rev-vdW-DF2 gives the dissociation of adsorbed CHCHCHCHCH into adsorbed CHCHCHCHC and H on Ru(0001) (remark: not checked against measurements) a surface reaction energy ΔE, each adsorbate in its own cell of -0.48 eV.
rev-vdW-DF2 gives the reaction CH2CHCC* → CHCHCC* + H* on Mo(110) (remark: not checked against measurements) a surface reaction energy ΔE, each adsorbate in its own cell of -0.33 eV.
HSE06-D3(BJ)//r2SCAN+rVV10 gives the reaction O-H* + Ge2H6 → O-GeH2(GeH3)* + H2 on OH-terminated amorphous SiO2 (4.1 OH nm⁻²) (1.45 nm² supercell) (remark: not checked against measurements; one patch of a glass that a learned potential made; the slab has a lower form) a ΔE_rxn (separated reactants → adsorbed products) of -0.45 eV, a ΔE_r for non-interacting reactants going to non-interacting products of -0.41 eV and a byproduct desorption energy, E_des of 0.04 eV.